First-principles data

At the LAK ΔSCF on r2SCAN geometries level, an In atom (neighbours O at 2.07, 2.07, 2.07, 2.11 and 2.34 Å; nearest metal Ga at 3.09 Å) in amorphous InGaO_x (In/Ga = 2/1) (melt-quench model no. 6, without defects) (remark: not checked against measurements; a learned potential made the glass) shows an In 3d core-level binding energy shift relative to the In average in the defect-free film of -0.03 eV.